Simulation summary

hexagonal Ti$_6$NiGa$_2$ (No. 189) was studied in r²SCAN, where its Ga 4p electron count per atom (filled states) equals 2.7 and its normalized first moment of the occupied Ga 4p projected density of states about E$_F$ equals -2.27 eV.

VIr3Ga2 (P4/mmm) was studied in r²SCAN, where its Ga 4p electron count per atom (filled states) equals 2.2 and its normalized first moment of the occupied Ga 4p projected density of states about E$_F$ equals -5.30 eV.

Within r²SCAN, Y2Ir3Ge5 (Cmc21) is found to have an Y 4d electron count per atom (filled states) of 2.2, a normalized first moment of the occupied Y 4d projected density of states about E$_F$ of -3.07 eV, an Ir 5d electron count per atom (filled states) of 8.1, a normalized first moment of the occupied Ir 5d projected density of states about E$_F$ of -3.00 eV, a Ge 4s electron count per atom (filled states) of 1.4 and a normalized first moment of the occupied Ge 4s projected density of states about E$_F$ of -9.00 eV.

C10H8BrNO3 (P21) was studied in r2SCAN+rVV10, where its C 2p electron count per atom (filled states) equals 2.7, its VBM-referenced center of mass of the occupied C 2p partial DOS equals -5.39 eV, its H 1s electron count per atom (filled states) equals 0.7, its VBM-referenced center of mass of the occupied H 1s partial DOS equals -5.96 eV, its O 2p electron count per atom (filled states) equals 4.4 and its VBM-referenced center of mass of the occupied O 2p partial DOS equals -3.57 eV.

Within r2SCAN+rVV10, tetragonal Rb$_2$TcBr$_4$Cl$_2$ (No. 139) is found to have a Rb 4p electron count per atom (filled states) of 6.0, a VBM-referenced center of mass of the occupied Rb 4p partial DOS of -9.28 eV, a Tc 4d electron count per atom (filled states) of 5.2, a VBM-referenced center of mass of the occupied Tc 4d partial DOS of -2.71 eV, a Br 4p electron count per atom (filled states) of 5.4 and a VBM-referenced center of mass of the occupied Br 4p partial DOS of -1.63 eV.

Within r²SCAN, cubic Cu$_3$FeS$_4$ (No. 215) is found to have a Cu 3d electron count per atom (filled states) of 9.6, a normalized first moment of the occupied Cu 3d projected density of states about E$_F$ of -2.76 eV, a Fe 3d electron count per atom (filled states) of 6.4, a normalized first moment of the occupied Fe 3d projected density of states about E$_F$ of -3.66 eV, a S 3p electron count per atom (filled states) of 4.7 and a normalized first moment of the occupied S 3p projected density of states about E$_F$ of -3.76 eV.

rhombohedral Li$_4$AuI$_5$ (No. 160) was studied in r2SCAN+rVV10, where its Au 5d electron count per atom (filled states) equals 9.8, its VBM-referenced center of mass of the occupied Au 5d partial DOS equals -2.97 eV, its I 5p electron count per atom (filled states) equals 5.6 and its VBM-referenced center of mass of the occupied I 5p partial DOS equals -2.82 eV.

triclinic Li$_8$Mn$_2$Pa$_2$O$_{11}$ (No. 1) was studied in r2SCAN+U, where its Mn 3d electron count per atom (filled states) equals 5.2, its VBM-referenced center of mass of the occupied Mn 3d partial DOS equals -2.63 eV, its Pa 6d electron count per atom (filled states) equals 1.7, its VBM-referenced center of mass of the occupied Pa 6d partial DOS equals -4.39 eV, its Pa 5f electron count per atom (filled states) equals 1.6 and its VBM-referenced center of mass of the occupied Pa 5f partial DOS equals -2.83 eV.

hexagonal SrLaSn (No. 194) was studied in r²SCAN, where its La 5d electron count per atom (filled states) equals 2.5, its normalized first moment of the occupied La 5d projected density of states about E$_F$ equals -1.75 eV, its La 4f electron count per atom (filled states) equals 0.1, its normalized first moment of the occupied La 4f projected density of states about E$_F$ equals -1.34 eV, its Sn 5s electron count per atom (filled states) equals 1.5 and its normalized first moment of the occupied Sn 5s projected density of states about E$_F$ equals -7.31 eV.

Within r²SCAN, orthorhombic La$_3$Ag$_3$Zn$_8$ (No. 71) is found to have a La 5d electron count per atom (filled states) of 3.0, a normalized first moment of the occupied La 5d projected density of states about E$_F$ of -2.09 eV, a La 4f electron count per atom (filled states) of 0.2, a normalized first moment of the occupied La 4f projected density of states about E$_F$ of -1.51 eV, an Ag 4d electron count per atom (filled states) of 9.8 and a normalized first moment of the occupied Ag 4d projected density of states about E$_F$ of -5.03 eV.

Within r²SCAN, MnFe3 (I4/mmm) is found to have a Mn 3d electron count per atom (filled states) of 5.8, a normalized first moment of the occupied Mn 3d projected density of states about E$_F$ of -2.11 eV, a Fe 3d electron count per atom (filled states) of 6.7 and a normalized first moment of the occupied Fe 3d projected density of states about E$_F$ of -2.44 eV.

Within r²SCAN, orthorhombic Ti$_{12}$CuSn$_3$ (No. 47) is found to have a Sn 5p electron count per atom (filled states) of 3.3 and a normalized first moment of the occupied Sn 5p projected density of states about E$_F$ of -3.13 eV.

tetragonal YFeSb$_2$ (No. 129) was studied in r²SCAN, where its Y 4d electron count per atom (filled states) equals 2.2, its normalized first moment of the occupied Y 4d projected density of states about E$_F$ equals -2.76 eV, its Fe 3d electron count per atom (filled states) equals 6.7, its normalized first moment of the occupied Fe 3d projected density of states about E$_F$ equals -2.91 eV, its Sb 5s electron count per atom (filled states) equals 1.6 and its normalized first moment of the occupied Sb 5s projected density of states about E$_F$ equals -9.81 eV.

Within r2SCAN+rVV10, triclinic C$_7$H$_{12}$Cl$_3$NO$_4$S (No. 2) is found to have a N 2p electron count per atom (filled states) of 3.9, a VBM-referenced center of mass of the occupied N 2p partial DOS of -8.22 eV, a S 3p electron count per atom (filled states) of 4.0, a VBM-referenced center of mass of the occupied S 3p partial DOS of -2.08 eV, a Cl 3p electron count per atom (filled states) of 5.0 and a VBM-referenced center of mass of the occupied Cl 3p partial DOS of -3.81 eV.

Mg6RhIn (R-3m) was studied in r²SCAN, where its Rh 4d electron count per atom (filled states) equals 9.0, its normalized first moment of the occupied Rh 4d projected density of states about E$_F$ equals -1.99 eV, its In 5s electron count per atom (filled states) equals 1.7, its normalized first moment of the occupied In 5s projected density of states about E$_F$ equals -5.89 eV, its In 5p electron count per atom (filled states) equals 3.9 and its normalized first moment of the occupied In 5p projected density of states about E$_F$ equals -2.64 eV.

Within r²SCAN, rhombohedral Mg$_4$CuZn$_2$ (No. 166) is found to have a Cu 3d electron count per atom (filled states) of 9.9, a normalized first moment of the occupied Cu 3d projected density of states about E$_F$ of -3.25 eV, a Zn 3d electron count per atom (filled states) of 10 and a normalized first moment of the occupied Zn 3d projected density of states about E$_F$ of -7.71 eV.

cubic Cs$_2$NaTlF$_6$ (No. 225) was studied in r²SCAN, where its Cs 5p electron count per atom (filled states) equals 5.9, its VBM-referenced center of mass of the occupied Cs 5p partial DOS equals -4.30 eV, its Tl 6s electron count per atom (filled states) equals 0.6, its VBM-referenced center of mass of the occupied Tl 6s partial DOS equals -4.17 eV, its Tl 6p electron count per atom (filled states) equals 0.6 and its VBM-referenced center of mass of the occupied Tl 6p partial DOS equals -2.40 eV.

Within r²SCAN, TaCoNi14 (Amm2) is found to have a Ta 5d electron count per atom (filled states) of 4.2, a normalized first moment of the occupied Ta 5d projected density of states about E$_F$ of -3.78 eV, a Co 3d electron count per atom (filled states) of 7.8, a normalized first moment of the occupied Co 3d projected density of states about E$_F$ of -2.65 eV, a Ni 3d electron count per atom (filled states) of 8.8 and a normalized first moment of the occupied Ni 3d projected density of states about E$_F$ of -2.29 eV.

Ti4NbAl (Cmcm) was studied in r²SCAN, where its Ti 3d electron count per atom (filled states) equals 3.0, its normalized first moment of the occupied Ti 3d projected density of states about E$_F$ equals -1.33 eV, its Nb 4d electron count per atom (filled states) equals 4.4, its normalized first moment of the occupied Nb 4d projected density of states about E$_F$ equals -1.74 eV, its Al 3p electron count per atom (filled states) equals 2.6 and its normalized first moment of the occupied Al 3p projected density of states about E$_F$ equals -2.49 eV.

Within r²SCAN, tetragonal Th$_3$Ge$_2$ (No. 127) is found to have a Th 6d electron count per atom (filled states) of 2.9, a normalized first moment of the occupied Th 6d projected density of states about E$_F$ of -1.67 eV, a Th 5f electron count per atom (filled states) of 0.4, a normalized first moment of the occupied Th 5f projected density of states about E$_F$ of -1.27 eV, a Ge 4s electron count per atom (filled states) of 1.3 and a normalized first moment of the occupied Ge 4s projected density of states about E$_F$ of -8.25 eV.

Within r²SCAN, V6Mn2Al (C2/m) is found to have a V 3d electron count per atom (filled states) of 4.0, a normalized first moment of the occupied V 3d projected density of states about E$_F$ of -1.47 eV, a Mn 3d electron count per atom (filled states) of 5.8, a normalized first moment of the occupied Mn 3d projected density of states about E$_F$ of -2.25 eV, an Al 3p electron count per atom (filled states) of 2.6 and a normalized first moment of the occupied Al 3p projected density of states about E$_F$ of -2.97 eV.

Within r2SCAN+rVV10, triclinic C$_{14}$H$_{17}$IO$_3$ (No. 2) is found to have an I 5p electron count per atom (filled states) of 4.9 and a VBM-referenced center of mass of the occupied I 5p partial DOS of -1.39 eV.

tetragonal NiIr$_4$ZnGa$_2$ (No. 123) was studied in r²SCAN, where its Ni 3d electron count per atom (filled states) equals 8.6, its normalized first moment of the occupied Ni 3d projected density of states about E$_F$ equals -2.70 eV, its Ir 5d electron count per atom (filled states) equals 8.2, its normalized first moment of the occupied Ir 5d projected density of states about E$_F$ equals -3.09 eV, its Zn 3d electron count per atom (filled states) equals 10 and its normalized first moment of the occupied Zn 3d projected density of states about E$_F$ equals -7.38 eV.

Within r2SCAN+rVV10, monoclinic Sr$_4$HgI$_8$ (No. 8) is found to have a Hg 5d electron count per atom (filled states) of 10, a VBM-referenced center of mass of the occupied Hg 5d partial DOS of -3.70 eV, an I 5p electron count per atom (filled states) of 5.7 and a VBM-referenced center of mass of the occupied I 5p partial DOS of -1.51 eV.

Within r2SCAN+rVV10, orthorhombic Sr$_2$BiGeS$_5$ (No. 36) is found to have a Bi 6s electron count per atom (filled states) of 2.0, a normalized first moment of the occupied Bi 6s projected density of states about E$_F$ of -11.61 eV, a Bi 6p electron count per atom (filled states) of 2.2, a Ge 4s electron count per atom (filled states) of 1.5, a normalized first moment of the occupied Ge 4s projected density of states about E$_F$ of -9.53 eV and a Ge 4p electron count per atom (filled states) of 2.2.

hexagonal La$_2$Rh$_6$As$_3$ (No. 189) was studied in r²SCAN, where its La 5d electron count per atom (filled states) equals 2.1, its normalized first moment of the occupied La 5d projected density of states about E$_F$ equals -3.07 eV, its La 4f electron count per atom (filled states) equals 0.2, its normalized first moment of the occupied La 4f projected density of states about E$_F$ equals -1.99 eV, its Rh 4d electron count per atom (filled states) equals 8.3 and its normalized first moment of the occupied Rh 4d projected density of states about E$_F$ equals -2.55 eV.

Within r²SCAN, rhombohedral Y$_3$IrO$_6$ (No. 148) is found to have an Y 4d electron count per atom (filled states) of 1.2, a VBM-referenced center of mass of the occupied Y 4d partial DOS of -4.60 eV, an Ir 5d electron count per atom (filled states) of 7.1, a VBM-referenced center of mass of the occupied Ir 5d partial DOS of -2.64 eV, an O 2p electron count per atom (filled states) of 4.9 and a VBM-referenced center of mass of the occupied O 2p partial DOS of -4.19 eV.

MgBe2N2 (P-3m1) was studied in r²SCAN, where its N 2p electron count per atom (filled states) equals 4.5 and its VBM-referenced center of mass of the occupied N 2p partial DOS equals -3.05 eV.

monoclinic RbAl$_2$F$_7$ (No. 10) was studied in r²SCAN, where its Rb 4p electron count per atom (filled states) equals 6.0, its VBM-referenced center of mass of the occupied Rb 4p partial DOS equals -6.61 eV, its Al 3p electron count per atom (filled states) equals 0.5, its VBM-referenced center of mass of the occupied Al 3p partial DOS equals -3.68 eV, its F 2p electron count per atom (filled states) equals 5.7 and its VBM-referenced center of mass of the occupied F 2p partial DOS equals -2.05 eV.

tetragonal Sc$_2$Pt$_9$Ge (No. 123) was studied in r²SCAN, where its Sc 3d electron count per atom (filled states) equals 1.8, its normalized first moment of the occupied Sc 3d projected density of states about E$_F$ equals -3.26 eV, its Pt 5d electron count per atom (filled states) equals 9.0, its normalized first moment of the occupied Pt 5d projected density of states about E$_F$ equals -3.48 eV, its Ge 4s electron count per atom (filled states) equals 1.6 and its normalized first moment of the occupied Ge 4s projected density of states about E$_F$ equals -8.94 eV.

monoclinic Mg$_5$Cu$_2$Ga$_5$ (No. 12) was studied in r²SCAN, where its Cu 3d electron count per atom (filled states) equals 9.7, its normalized first moment of the occupied Cu 3d projected density of states about E$_F$ equals -3.69 eV, its Ga 4s electron count per atom (filled states) equals 1.5, its normalized first moment of the occupied Ga 4s projected density of states about E$_F$ equals -6.48 eV, its Ga 4p electron count per atom (filled states) equals 3.0 and its normalized first moment of the occupied Ga 4p projected density of states about E$_F$ equals -3.09 eV.

Within r²SCAN, rhombohedral AgZn$_8$Ga$_6$ (No. 148) is found to have an Ag 4d electron count per atom (filled states) of 9.8, a normalized first moment of the occupied Ag 4d projected density of states about E$_F$ of -5.48 eV, a Zn 3d electron count per atom (filled states) of 10, a normalized first moment of the occupied Zn 3d projected density of states about E$_F$ of -7.66 eV, a Ga 4s electron count per atom (filled states) of 1.4 and a normalized first moment of the occupied Ga 4s projected density of states about E$_F$ of -5.96 eV.